First-principles data

amorphous InGaZnO4 of low density (5.24 g/cm³), In atom (bonded to 5 O; to 6 O without the defect; 2.65 Å from the defect) at an O vacancy (charge +2; the missing O was bonded to 3 In and 1 Zn; nearest metals In at 2.4 Å, In at 2.6 Å, Zn at 2.8 Å, In at 3.2 Å and Zn at 3.3 Å); LAK on r2SCAN geometries (remark: such values missed their lab check, which had only other elements; a learned potential made the glass; includes a lasting rearrangement of the glass); quadrupole coupling C_Q of ¹¹⁵In 325 MHz